DFT results

| crystal | space group | theory | heat of formation [eV per atom] |
|---|---|---|---|
| Sn4PbSe5 | I4/mmm | SCAN | -0.42 |
| PtHfSi | F-43m | PBE | -0.98 |
| GaIn3Se6 | R3 | vdW-DF-cx | -0.50 |
| Sn6Ni4Rb | Fddd | PBE | -0.11 |